Simulation summary

r²SCAN predicts that Y2Rh3ZnGa4 (P-4m2) has a plasma frequency of 4.60 eV, a rms Fermi velocity of 5.07 ×10⁵ m/s, a resistivity times mean free path of 12.3 ×10⁻¹⁶ Ω m², a lowest plasma frequency of 2.89 eV, a highest plasma frequency of 5.24 eV and a resistivity times mean free path along best axis of 9.40 ×10⁻¹⁶ Ω m².
r²SCAN gives ZrTi2Ga (P2/m) a resistivity times mean free path along worst axis of 36.5 ×10⁻¹⁶ Ω m².
r²SCAN gives YbPtAl (Pnma) (remark: metallic, and in good metals electrons carry most of the heat) a bulk over shear modulus of 2.88, a longitudinal sound speed of 3.70 km/s, a transverse sound speed of 1.80 km/s, a mean sound speed of 2.03 km/s, a Debye temperature of 225 K and a minimum lattice thermal conductivity of 0.56 W/(m K).
r²SCAN predicts that YTaRu2 (P4/mmm) has an elastic constant (C11) of 335 GPa, an elastic constant (C12) of 97.3 GPa, an elastic constant (C13) of 117 GPa, an elastic constant (C33) of 253 GPa, an elastic constant (C44) of 66.3 GPa and an elastic constant (C66) of 65.3 GPa.
r²SCAN gives Sr3Pt2In3 (C2/m) a nearest neighbours (Pt–In) of 2.67 Å, a nearest neighbours (Sr–Pt) of 2.95 Å and a nearest neighbours (Sr–In) of 3.38 Å.
r²SCAN gives Cu3S2 (Cm) a width of hyperbolic range of 0.05 eV and a mean interband ε2 from 800 to 2500 nm of 8.2.
r²SCAN predicts that AgOs(PO4)2 (C2/m) has an electron effective mass of 14.00 electron masses.
r²SCAN gives NiRh4Zn5 (P4/mmm) a mean Bader basin volume (Ni) of 12.2 Å³, a mean Bader basin volume (Rh) of 16.1 Å³ and a mean Bader basin volume (Zn) of 10.6 Å³.
r²SCAN gives LiBa4CuO4(CO3)2 (I-42m) a field gradient Vzz (Li) of 0.088 ×10²¹ V/m², a field gradient's asymmetry (Li) of 0.00, a quadrupole coupling size (Li) of 0.085 MHz, a highest NQR line (Li) of 0.042 MHz, a field gradient Vzz (Ba) of 3.69 ×10²¹ V/m² and a field gradient's asymmetry (Ba) of 0.23.
r²SCAN predicts that K5CmMo4O16 (P2/m) has a mean Bader basin volume (K) of 19.5 Å³, a mean Bader basin volume (Cm) of 18.1 Å³, a mean Bader basin volume (Mo) of 10.8 Å³ and a mean Bader basin volume (O) of 17.4 Å³.
r2SCAN+rVV10 predicts that RbLi2SbI6 (R-3) has an electrons per atom (filled shells, Rb 4p) of 6.0, a band centre from the valence band top (filled shells, Rb 4p) of -10.34 eV, an electrons per atom (filled shells, Sb 5s) of 2.0, a band centre from the valence band top (filled shells, Sb 5s) of -7.90 eV, an electrons per atom (filled shells, Sb 5p) of 2.4 and an electrons per atom (filled shells, I 5p) of 5.5.
r²SCAN gives Ti2MoAu2 (Cmmm) a mean Bader charge (Ti) of 1.30 e, a mean Bader charge (Mo) of -0.98 e and a mean Bader charge (Au) of -0.81 e.